reaction Ru(acac)3* → Ru(CH3C(O)CHC(CH2)O)(acac)2* + H* on Ru(0001) precovered with 5.7 NH per nm², 1.59 nm² cell, acac: acetylacetonate by r²SCAN+rVV10//rev-vdW-DF2 (remark: the same calculation in rev-vdW-DF2 missed its lab check on clean surfaces' barriers; any barrier to entering the layer is left out) -> transition-state energy relative to the gas-phase reactant -2.56 eV
the reaction CH3CH(CH3)OH* → CH3CH(CH3)O* + H* on Mo(110) precovered with 10.7 CO per nm², 1.12 nm² cell by RPBE//rev-vdW-DF2 -> transition-state energy relative to the gas-phase reactant 2.69 eV